First-principles data

monoclinic HfO$_2$ (No. 14), $\mathrm{Sc_{Hf}}$-$\mathrm{F_{O}}$ associate, ground-state configuration in each charge state | r2SCAN (remark: one charge would lose its carrier to a band; not checked against measurements) | transition level above valence band (0/-1) 4.81 eV | pressure coefficient of the transition level's height above the valence band (0/-1) 18 meV/GPa | pressure coefficient of the transition level's depth below the conduction band (0/-1) -13 meV/GPa
beta-Si$_3$N$_4$, $\mathrm{Ti_{Si}}$-$\mathrm{P_{Si}}$ associate, charge 0, spin 1/2, about C1 symmetry, nucleus: N with 3 Si at 1.74 to 1.76 Å, 3.16 Å from the atom with the most spin | HSE06 | principal ¹⁴N hyperfine value (smallest in size) 4.66 MHz | principal ¹⁴N hyperfine value (middle in size) 4.70 MHz | principal ¹⁴N hyperfine value (largest in size) 6.38 MHz | core-polarization part of the isotropic ¹⁴N hyperfine coupling -0.26 MHz
the reaction CH3CH2OH* → CH3CH2O* + H* on Ir(111) precovered with 1.9 (MeCp) per nm², 1.61 nm² cell | rev-vdW-DF2 (remark: this method missed its lab check on clean surfaces' barriers) | activation barrier from the adsorbed reactant 0.62 eV | reverse activation barrier from the separately adsorbed products 0.51 eV
AlN, $\mathrm{As_{N}}$, spin magnetic moments of 2 and 1 μB in charge states +2 and +1, respectively | r2SCAN (remark: the spin is unsure; such energies were too low in their lab check) | vertical emission energy if radiative (electron capture at charge +2) 4.12 eV | vertical photoionization energy (hole release from charge +2) 0.78 eV
Re(C$_7$H$_{15}$O$_2$)O$_3$(s) (C$_7$H$_{15}$O$_2$ = COC(C)(C)C(C)(C)[O-], SMILES), molecular solid, Pbca (No. 61), 8 formula units per unit cell | r2SCAN+rVV10//rev-vdW-DF2 (remark: the same calculation in rev-vdW-DF2 missed its lab check on differences between like compounds) | static sublimation energy (no vibrations) 120.4 kJ/mol | sublimation enthalpy at 298 K (estimated as the static energy minus 2RT) 115.5 kJ/mol
Si$_2$CN$_4$ (No. 41), $\mathrm{Cr_{C}}$ | r2SCAN | Bader charge of the Cr atom (defect charge +2) 1.82 e | Bader charge of the Cr atom (defect charge +1) 1.75 e | Bader charge of the Cr atom (defect charge 0) 1.58 e | Bader charge of the Cr atom (defect charge -2) 1.53 e | Bader charge of the Cr atom (defect charge -3) 1.62 e
gaseous PMe2(OSiMe3), name: dimethyl(trimethylsiloxy)phosphine | binary-encounter-Bethe (BEB) theory on G0W0 levels//ωB97X-D3(BJ) (remark: not checked against measurements) | electron energy at the peak of the ionization cross section 70 eV
uncovered (111) face of nickel, C atom (in C5MoO5; bonded to O and Mo; one of 2 alike) of reacted Mo(CO)6 (split into C5MoO5 (on Ni) and CO (on Ni)), θ = 1.20 nm⁻² | PBEsol ΔSCF on r2SCAN+rVV10 geometries (remark: not checked against measurements; other products may be lower) | core-level C 1s binding-energy shift (relative to C bonded to O and Mo in gaseous hexacarbonylmolybdenum, after adding the adsorbate-free surface's work function) -2.51 eV
OH adsorbed on (211)-oriented rhodium after prior adsorption of 1.7 C₅H₅ groups per nm², 1.78 nm² surface supercell | rev-vdW-DF2 (remark: this method missed its lab check on clean surfaces; the search may have missed a lower arrangement of the layer) | formation energy (against H2O(g) and H2(g)) -0.54 eV
sphalerite (ZnS), interstitial Ag ($\mathrm{Ag_{i}}$) diffusion, path: the lowest for long-range travel, charge +1 | r2SCAN (remark: an unconfirmed saddle; not checked against measurements) | migration barrier 0.27 eV
F-passivated Ge(001)-(2×1), reaction H2(g) + F* → H* + HF(g) (exchange with a surface group; the two bonds swap partners) at a surface Ge atom, surface cell area 2.56 nm² | ωB97M-V//r2SCAN+rVV10 (remark: not checked against measurements) | adsorption energy before reaction (negative if bound) -0.13 eV | reaction energy (from the separated reactants to the separated products) -0.01 eV | reaction energy (from the separated reactants to the adsorbed products, before desorption) -0.55 eV | desorption energy of the gaseous product 0.54 eV
surface step H$_2$O* + I* → HI* + OH* on the Mo/Si-terminated (110) surface of tetragonal MoSi$_2$ | RPBE//rev-vdW-DF2 | activation barrier from the separately adsorbed reactants 1.05 eV
Si, $\mathrm{Te_{Si}}$-$\mathrm{Al_{Si}}$ associate, charge 0, spin 1/2, about C3v symmetry, nucleus: Si with 4 Si at 2.36 Å, 4.49 Å from the atom with the most spin, mean of 3 alike | r2SCAN on HSE06 geometries (remark: the cell is far too small for this state; the isotropic part lacks core polarization) | isotropic ²⁹Si hyperfine coupling a -21.1 MHz | axial ²⁹Si hyperfine coupling b (A∥ = a + 2b) 0.08 MHz
InMe3 adsorbed on bare 4H-SiC(11-20), coverage 0.93 per nm², reacted: split into InCH3 (on C and Si), CH3 (on Si) and CH3 (on C), 2 In-C bonds opened | RPBE-D3//r2SCAN+rVV10 (remark: the same calculation in r2SCAN+rVV10 missed its lab check; other products may be lower) | reactive adsorption energy from the gas (negative if exothermic) -4.83 eV
MoP (No. 187), O bound to the P vacancy, oxygen absorbed from gaseous O$_2$ at a site bordered by 3 Mo, counting the cost of creating the vacancy by moving one P to its elemental phase | RPBE on rescaled r2SCAN geometries (remark: not checked against measurements) | solution energy (without zero-point energy) 0.93 eV | solution energy (with zero-point energy from r2SCAN) 0.95 eV
CH$_3$CH$_2$OH* → CH$_3$CH$_2$O* + H* on EtCp-precovered Mo(110) (2.3 EtCp/nm²), 1.75 nm² surface supercell | r2SCAN+rVV10//rev-vdW-DF2 (remark: the same calculation in rev-vdW-DF2 missed its lab check on clean surfaces' barriers; any barrier to entering the layer is left out) | energy of the transition state relative to the gas-phase reactant -0.38 eV
a-In–Ga–Zn–O with cation ratio In:Ga:Zn = 4:1:1, In atom (bonded to 6 O at 2.09 to 2.26 Å), quenched structure 7, no defects | HSE06 on r2SCAN geometries (remark: such values missed their lab check, which had only other elements; a learned potential made the glass) | quadrupole coupling C_Q of ¹¹⁵In 147 MHz
unsupported 6-cation-layer Hf$_{0.5}$Zr$_{0.5}$O$_2$ (100) slab cleaved from the antipolar Pbca phase, indices defined for lattice constants 10.0, 5.2, 5.1 Å, hafnium and zirconium occupying alternate planes, double-sided adsorption with 1 HF per side in a 27 Å² cell | LDA on r2SCAN+rVV10 geometries (remark: not checked against measurements; the bare film is only metastable) | energy change from the bare film (per HF taken up, negative if favorable) -2.551 eV
α-cristobalite SiO$_2$ (101) with 4.9 Q3 silanols/nm², after 2.5 HCl/nm² was added, one impact of a neutral 50 eV Ar atom, incident along the normal, aimed at a point 0.1 Å from the highest Si atom, on a line that passes 1.16 Å from H 0.5 Å above the top and 0.81 Å from O 0.1 Å below the top, slab at 0 K | r2SCAN molecular dynamics (remark: not checked against measurements; the slab is thin for this impact; one trajectory, not a mean) | kinetic energy of the reflected Ar 2.32 eV | share of its energy that the reflected Ar keeps 4.6 % | exit angle of the reflected Ar (from the normal) 43 degrees | scattering angle of the reflected Ar (from its incident direction) 137 degrees
Ga vacancy near the Al$_2$O$_3$/As-terminated In$_{0.5}$Ga$_{0.5}$As(001) interface, 5.4 Å into the In$_{0.5}$Ga$_{0.5}$As from interface 1, the upper As-terminated (001) face of In$_{0.5}$Ga$_{0.5}$As against Al$_2$O$_3$, site bonded to 4 As | HSE06 (remark: one site in one model; the defect moves or rebonds away from this site) | net spin moment (charge state +3) 0.00 μB | shortest distance across the vacancy, As-As (charge state +3) 2.48 Å
Pt (No. 225), Be_Pt at the ISF on the (111) plane | r2SCAN (remark: this method missed its lab check; a lower structure may be missing) | change in the fault energy per 1% of sites (estimated for a dilute random solution) -2.4 mJ/m²
Mo3Si (Pm-3n), Ni migration by the interstitial mechanism | PBEsol on r2SCAN geometries (remark: not checked against measurements) | migration barrier (in all three dimensions) 0.53 eV | solution energy at the highest saddle (against bulk Ni) 5.18 eV
RhSi (No. 62), interstitial P ($\mathrm{P_{i}}$) diffusion, host Si pushed off its site and replaced by P in the relaxed initial state | r2SCAN+rVV10 on rescaled r2SCAN geometries (remark: not checked against measurements; the lowest interstitial has a host atom off its site, which may take a high barrier to reach; in the undisturbed crystal it would dissolve less, bind to vacancies more strongly and perhaps move faster; one hop wasn't confirmed by a DFT saddle, so a barrier may be higher; reaching this path from the most stable site may cost more) | migration barrier for diffusion in three dimensions (without zero-point energy) 1.38 eV | migration barrier for diffusion in three dimensions (with zero-point energy from r2SCAN) 1.37 eV
cubic rocksalt (B1) AlN with lithium and vanadium substituting 8.33% and 8.33% of the cations, respectively, zero pressure, one Al$_{40}$Li$_4$V$_4$N$_{48}$ SQS | LDA (remark: the same calculation in HSE06 missed its lab check) | calculated band gap (counting any defect levels) 0.56 eV
theta-Al$_2$O$_3$, $\mathrm{Vac_{Al}}$-$\mathrm{Hf_{Al}}$ associate, charge -1, spin 1/2, on the Al site with 4 O at a mean 1.77 Å and the Al site with 6 O at a mean 1.93 Å, about Cs symmetry, nucleus: Al with 4 O at 1.75 to 1.79 Å, 4.33 Å from the atom with the most spin, mean of 2 alike | DD-PBE0 on HSE06 geometries | quadrupole coupling eQVzz/h of ²⁷Al 5.52 MHz | net spin on the atom (in its Voronoi cell) 0.000 electrons
initial complex of TiH$_3$I with SiH$_4$ on the gas-phase ligand-exchange pathway to TiH$_4$ + SiH$_3$I, total electron spin 0 | PBE0-D3(BJ)//ωB97X-D3(BJ) (remark: not checked against measurements) | enthalpy at 298 K relative to the separated reactants -52.6 kJ/mol
zircon (ZrSiO$_4$), $\mathrm{Vac_{Si}}$-$\mathrm{Vac_{O}}$ associate, charge -3, spin 1/2, about Cs symmetry, nucleus: O with 1 Si at 1.60 Å and 2 Zr at 2.12 to 2.26 Å, 5.82 Å from the atom with the most spin | PBEsol on HSE06 geometries | isotropic ¹⁷O hyperfine coupling a -11.8 MHz | axial ¹⁷O hyperfine coupling b (A∥ = a + 2b) -1.04 MHz | quadrupole coupling eQVzz/h of ¹⁷O -2.43 MHz | net spin on the atom (in its Voronoi cell) 0.008 electrons
GaN, $\mathrm{Mn_{Ga}}$-$\mathrm{Ge_{Ga}}$ associate, charge 0, spin 5/2, about C1 symmetry, nucleus: Mn with 4 N at 2.06 to 2.11 Å, part of the defect and with the most spin | r2SCAN on HSE06 geometries | net spin on the atom (in its Voronoi cell) 4.480 electrons
monoclinic ZrO$_2$, $\mathrm{Ta_{Zr}}$-$\mathrm{La_{Zr}}$ associate, charge +1, spin 1/2, about C1 symmetry, nucleus: Zr with 7 O at 2.01 to 2.38 Å, 2.22 Å from the atom with the most spin | HSE06 (remark: hardly checked against measurements for such a metal; a lower, rearranged state exists; the isotropic part is numerically unsure by about 3 MHz; the isotropic part lacks core polarization) | principal ⁹¹Zr hyperfine value (smallest in size) -2.22 MHz | principal ⁹¹Zr hyperfine value (middle in size) 4.04 MHz | principal ⁹¹Zr hyperfine value (largest in size) 4.29 MHz
excess fluorine atom in a-Ti$_{47}$N$_{33}$O$_{20}$, single cell, highest saddle point on the lowest-barrier percolation path, Ti neighbors at 1.94, 1.97 and 2.01 Å | r2SCAN (remark: a learned potential made the glass) | Bader charge of F -0.81 e | rough partial volume of F 14.0 Å³ | change in the cell's magnetic moment on adding F 1.26 μB | largest displacement of a host atom (one of O) 0.72 Å
ZrB$_2$ (No. 191), Ag diffusing by the vacancy mechanism, Zr-site substitutional–vacancy pair, vacancy also on the Zr site | RPBE on r2SCAN geometries (remark: the same calculation in r2SCAN missed its lab check; may not be converged with the cell's size) | activation energy of diffusion at a fixed vacancy concentration 4.52 eV
splitting of Hf(OH)$_3$-OHf(OH)$_3$ (model cluster for HfO$_2$) at its Hf–O bond by the HF$_2$⁻ anion together with the NH$_4$⁺ cation in aqueous medium, microsolvated by 3 additional H2O, c(preassociated etchant) = 1 mol/L, entering ligand first adds to the metal center | ωB97M-V/C-PCM//B3LYP-D4 (remark: this method missed its lab check; the change with temperature is unreliable; the metal has fewer neighbors than in many solids, so may react far more easily than its film; the metal may hold too few waters; ωB97M-V's barriers on metals are below measured ones; forms with a further bridge, which can be much lower, were left out) | log10 of the Eyring rate per bond in s⁻¹ (80 °C, 1 mol/L of preassociated etchant) 4.7